Formula & Space group & Theory & Atomic volume [A^3/atom] \\
\hline
K2Te5 & C2/m & PET-OMAD-S (machine-learned potential) & 35.7 \\
PbCs$_{2}$H$_{4}$ & I4/mmm & revTPSS & 24.3 \\
Zn$_{2}$MgSrHF$_{7}$ & Amm2 & HSE06 & 13.0 \\
In₂AlGaTe₄ & C2 & vdW-DF2 & 38.9 \\
AlPd$_{2}$Mg$_{2}$ & Immm & HSE06 & 17.5 \\
W2RuAg & Cmmm & PBEsol & 15.1 \\
Hf3TiPd2 & P4mm & r²SCAN & 18.4 \\
Ir$_{3}$VY$_{2}$ & R$\bar{3}$m & r²SCAN & 17.7 \\